[DFT (r2SCAN)] Y₆TeO₁₂ (space group R-3, No. 148), T = 600 K: frequency below which heat is carried (50%) = 70 cm-1, frequency below which heat is carried (90%) = 176 cm-1